We ran DD-RSH-CAM on carbon incorporated on the selenium sublattice (CSe) in ordered Mg0.25Zn0.75Se (P-43m, no. 215) (ordered alloy) and found that its d_min(C–Se), q = +4 is 1.82 Å, its C dopant offset from the lattice site at q = +4 is 2.69 Å, its d_min(C–Se), q = +3 is 1.93 Å, its C dopant offset from the lattice site at q = +3 is 2.56 Å, its d_min(C–Se), q = +2 is 1.86 Å and its C dopant offset from the lattice site at q = +2 is 1.35 Å.